Calculated properties

* NbMoS$_{3}$Se (P1): GFN1-xTB (tight binding) DOS within ~0.4 eV of E$_{F}$ 0.645 states/eV per atom
* LaAu$_{3}$As$_{2}$ (P-1): HSE DOS within ~0.4 eV of E$_{F}$ 0.112 states/eV per atom
* Ag$_{3}$Cu$_{2}$Al$_{3}$ (P3m1), neutral Cu$_{Al}$ defect (next to 3 Ag and 9 Al), 32-atom supercell: v2-sregTM DOS within ~0.4 eV of E$_{F}$ 0.305 states/eV per atom
* Zr$_{2}$Mn$_{3}$Ge$_{4}$ (Fmmm): r²SCAN DOS within ~0.4 eV of E$_{F}$ 0.358 states/eV per atom, spin polarization around the Fermi energy 12.18 %, largest atomic spin magnetic moment 2.627 Bohr magnetons
* Co$_{4}$NiSi$_{5}$ (P4/m), neutral Ni$_{Si}$ defect (8-fold site), 30-atom supercell: GGA-PBEsol DOS within ~0.4 eV of E$_{F}$ 0.591 states/eV per atom, total magnetic moment per cell 0.000 Bohr magnetons, largest atomic spin magnetic moment 0.000 Bohr magnetons
* Sc$_{2}$GeTe (P6$_{3}$/mmc), Sb$_{Ge}$ defect, 1 of 8 replaced: r2SCAN+rVV10 DOS within ~0.4 eV of E$_{F}$ 0.262 states/eV per atom
* RuTlOCl$_{4}$, neutral V$_{Ru}$ defect in a sheet, 28-atom supercell: LDA DOS within ~0.4 eV of E$_{F}$ 0.494 states/eV per atom
* BaHf4S8 (R-3m), neutral S vacancy (site 1 of 2), 26-atom cell: MS-PBEl DOS within ~0.4 eV of E$_{F}$ 0.427 states/eV per atom